Computed values

r2SCAN+SOC run on orthorhombic Cu4InSn2Bi intermetallic (space group No. 25) (remark: doubtful: it includes the strain energy of another functional's geometry) finished: ΔE_mix vs. Pmm2 Cu4Sn3Bi and Pmm2 Cu4In3Bi = -11.14 meV/atom